Calculated properties

At the r²SCAN+rVV10 level, Ge2As2Te5 (P-3m1, No. 164) shows an elongation of the equilibrium shape of 1, a flatness of the equilibrium shape of 1.87, a share of the equilibrium shape on its main form of face of 47 %, a mean surface energy of the equilibrium shape of 0.27 J/m², a formation energy of a 5 nm particle of 0.060 eV per atom and a sphericity of the equilibrium shape of 0.85. At the DFT (r2SCAN) level, Fe4Co5 (I4/mmm) shows an elongation of the equilibrium shape of 1.03, a flatness of the equilibrium shape of 1, a mean surface energy of the equilibrium shape of 2.652 J/m², a formation energy of a 5 nm particle of 0.092 eV per atom and a sphericity of the equilibrium shape of 0.95. According to DFT (r2SCAN), four-layer hexagonal barium ruthenate has an elongation of the equilibrium shape of 1.23, a flatness of the equilibrium shape of 1, a share of the equilibrium shape on its main form of face of 38 %, a mean surface energy of the equilibrium shape of 1.07 J/m², a formation energy of a 5 nm particle of -1.933 eV per atom and a sphericity of the equilibrium shape of 0.96. At the r²SCAN+rVV10 level, YPd4Al8 (I4/mmm) shows an elongation of the equilibrium shape of 1, a flatness of the equilibrium shape of 1.03, a share of the equilibrium shape on its main form of face of 25 %, a mean surface energy of the equilibrium shape of 1.73 J/m², a formation energy of a 5 nm particle of -0.532 eV per atom and a sphericity of the equilibrium shape of 0.97. At the DFT (r2SCAN) level, zircon-type NbBO4 shows an elongation of the equilibrium shape of 1, a flatness of the equilibrium shape of 1.56, a mean surface energy of the equilibrium shape of 0.959 J/m², a formation energy of a 5 nm particle of -2.724 eV per atom and a sphericity of the equilibrium shape of 0.86. According to DFT (r2SCAN), wolframite-type scandium niobate (P2/c, No. 13) has an elongation of the equilibrium shape of 1.22, a flatness of the equilibrium shape of 1.2, a share of the equilibrium shape on its main form of face of 23 %, a mean surface energy of the equilibrium shape of 1.16 J/m², a formation energy of a 5 nm particle of -3.252 eV per atom and a sphericity of the equilibrium shape of 0.932. At the r²SCAN+rVV10 level, GaZr4N2 (Cmcm, No. 63) shows an elongation of the equilibrium shape of 1.07, a flatness of the equilibrium shape of 1.034, a share of the equilibrium shape on its main form of face of 37 %, a mean surface energy of the equilibrium shape of 2.15 J/m², a formation energy of a 5 nm particle of -1.153 eV per atom and a sphericity of the equilibrium shape of 0.94. According to DFT (r2SCAN), B2 CoFe has an elongation of the equilibrium shape of 1, a flatness of the equilibrium shape of 1, a mean surface energy of the equilibrium shape of 2.782 J/m², a formation energy of a 5 nm particle of 0.028 eV per atom and a sphericity of the equilibrium shape of 0.96.